First-principles data

compound  space group  system  functional  remark  total magnetic moment per atom [μ_B/atom]  measured
intermetallic FePt5(110)  P4/mmm  slab thickness = 3.9 Å  r²SCAN  -  1.0  -
Mg2MnI6 (magnesium manganese iodide)  P-31m  -  LAK  -  0.6  -
Mn4FeNi3Ge4 (manganese iron nickel germanide)  Imm2  -  HSE  -  1.4  -
BiMnSe3 (bismuth manganese selenide)  P2_1/m  (010) slab, slab thickness = 5.5 Å  r²SCAN  -  0.7  -
ScMnGe (scandium manganese germanide)  P4/nmm  -  r²SCAN  -  0.8  -
intermetallic Fe2Co2Ni(11-20)  R3m  slab thickness = 6.2 Å  HSE  -  2.2  -
cobalt  P6/mmm  -  GGA-PBEsol  -  1.6  Co (hexagonal, P63/mmc): saturation moment per atom = 1.715 μB (near 0 K)
Mn5Ge (manganese germanide)  -  (100)-oriented film, thickness ≈ 7 Å  HSE12s  -  3.2  -
HfVSn2O8  Immm  -  r2SCAN+rVV10  -  0.1  -
intermetallic Fe5Co3(100)  I4/mmm  slab thickness = 4.0 Å  WC  -  2.4  -
intermetallic Co4Pt5Ni(110)  P4/mmm  slab thickness = 7.5 Å  GGA-PBEsol  -  1.0  -
intermetallic Ru4Co(0001)  R-3m  slab thickness = 10.6 Å  r²SCAN  doubtful  0.4  -
LuVO3 (lutetium vanadium oxide)  Pnma  (001) slab, slab thickness = 10.3 Å  GGA-PBEsol  -  0.4  -
intermetallic Co4Cu  R-3m  -  r²SCAN  -  1.4  -
intermetallic CoPt5Ni6  Immm  -  r²SCAN  -  0.7  -
intermetallic HfFeRhAl  -  (110)-oriented film, thickness ≈ 9 Å, Ga substituted for the outermost Al  GGA-PBEsol  -  0.2  -
H2 K1 Mn1 O5 P1  Pmn2_1  -  rSCAN  not the ground state  0.5  -
intermetallic NbW  -  (111)-oriented film, thickness ≈ 7 Å, V substituted for the outermost Nb  GGA-PBEsol  -  0.2  -
CrPdP (chromium palladium phosphide)  -  (10-10)-oriented film, thickness ≈ 11 Å, W substituted for the outermost Cr  v2-sregTM  -  0.6  -
TiGe2  -  (0001) film, about 11 Å thick, with V for the outermost Ti  r²SCAN  -  0.2  -
CuMnBiSe3 (copper manganese bismuth selenide)  P2_1/m  -  GGA-PBEsol  not the ground state  0.8  -
MnAg4Au4Cu2  Cm  -  r²SCAN  -  0.4  -
intermetallic Fe4Co  Fmmm  -  r²SCAN  -  2.5  -
Au1 C2 Cr4 Ge1(11-20)  P-6m2  slab thickness = 4.3 Å  r²SCAN  -  0.7  -